Simulation summary

formula	symmetry	method	result
hexagonal SrPdTe	P-6m2	BEEF-vdW	density of states within about 0.4 eV of the Fermi energy 0.137 states/eV per atom
orthorhombic Mg2RhCoSb2	Ibam	r2SCAN meta-GGA	density of states within about 0.4 eV of the Fermi energy 0.450 states/eV per atom; spin polarisation of the electronic states near the Fermi level 4.54 %; largest atomic spin magnetic moment 1.232 μB